Computed values

PET-MAD-S 1.6 (machine-learned potential) run on tetragonal Cu2 Ni1 [I4/mmm], (001)-plane biaxial strain: -0.8% finished: mean atomic volume = 11.0 Å^3/atom
PET-OMat-S (machine-learned potential) run on GeSi7C8 [R3m] finished: E_f = -0.18 eV/atom